{"formula": "Mn3Ge", "sg": "P63/mmc", "case": "at 4 GPa", "xc": "r2SCAN meta-GGA", "remark": "doubtful: the run may have ended in a false, metastable or unconverged electronic or spin state", "magnetic moment [μ_B/atom]": 1.4, "experiment": "Mn3Ge (D0_22, I4/mmm) at ambient pressure: saturation moment per atom 0.23 μB (298 K, composition Mn3.4Ge)"}